BiSb3Se3Te3 (space group Cm) by HSE06@PBE → theoretical max. energy gap near E$_F$ 0.354 eV, theoretical electronic gap between occupied and empty levels 0.354 eV
Ni3In2Sb2, (001) film, about 10 Å thick (on the ordered crystal's own axes) by GGA-PBE → lattice parameter a 4.114 Å, lattice constant b 12.24 Å, mean nearest-neighbour (NN) spacing 2.572 Å, height difference Δz between the highest and lowest atoms 8.522 Å
spinel Y$_2$ZnSe$_4$, $\mathrm{Zr_{Y}}$, 25% Zr by GGA-PBE → theoretical electronic gap between occupied and empty levels 0.000 eV
WTiO$_4$ (tungsten titanium oxide) (space group I$\bar{4}$m2) by GGA-PBEsol → formation energy -2.47 eV/atom
NaCuO2 (space group C2/m), (010) surface, 5.5 Å film by r²SCAN → E$_{surf}$ 2.63 J/m^2
SnGe (tin germanide) (space group P$\bar{6}$m2), (0001) surface plane, 7.2 Å film, hydrogen-capped by DFT-LDA → surface energy γ relative to the bulk crystal and gas-phase H$_2$ 0.285 J/m^2
MgPbO2 (space group P4mm), neutral Mg vacancy (site 3 of 3), 24-atom cell, from the pure elements by TPSS (remark: doubtful: it includes the strain energy of another functional's geometry) → defect formation enthalpy ΔH$_f$ 7.05 eV
MgAg (space group Pm-3m), (110) surface, 4.6 Å film by DFT-LDA → mean nearest-neighbour (NN) spacing 2.773 Å, slab thickness d between the centres of the outermost atoms 2.646 Å, separation of the closest pair of atoms 2.773 Å